First-principles data

Task: estimate the r2SCAN+rVV10 result for TlYS2 (space group P63/mmc).
Answer: formation energy -1.74 eV per atom

Task: estimate the GGA-PBE result for N2 Th1 Y1 (space group R-3m).
Answer: formation energy -1.60 eV per atom

Q: What does r²SCAN give for Sr2IrB (space group P-3m1)?
A: The formation energy is -0.35 eV per atom.